- SiAs4Te7 (space group P-3m1), (10-13) slab: r²SCAN+rVV10 surface energy 0.33 J m⁻²
- TiGa6 (space group P63/mmc), (20-21) slab: DFT (r2SCAN) surface energy 0.87 J m⁻²
- Nb4GaC2 (space group P63/mmc), (20-23) slab: DFT (r2SCAN) surface energy 2.58 J m⁻²
- Hf6CoGa2 (space group P-62m), (10-10) slab: DFT (r2SCAN) surface energy 1.95 J m⁻²